| formula | system | functional | remark | result |
|---|---|---|---|---|
| surface reaction Al(CH3)3F_ads → Al(CH3)2F_ads + CH3_ads on RuAl(100), Al termination | - | rev-vdW-DF2 | this method missed its lab check; the saddle has no imaginary mode on a rigid slab | activation barrier relative to the adsorbed reactant 0.09 eV |
| C2H4 adsorbate on Si(111) with a complete Si–H termination layer | coverage 0.87 per nm², reacted: C2H5 (with H from the surface, on Si) | ωB97M-V//r²SCAN+rVV10 | not checked against measurements; other products may be lower | reactive adsorption energy from the gas (negative if exothermic) -1.59 eV |